r²SCAN gives the (110) MgScHfFe surface in P4mm (film 6.5 angstroms in thickness) a mean nearest-neighbour distance of 2.687 Å, a distance between the top and bottom atomic planes of the slab of 4.709 Å and a smallest interatomic separation of 2.486 Å.
MACE-MPA-0 (machine-learned potential) predicts that BaCaSb in P4/nmm has an atomic volume of 37.1 Å³ per atom.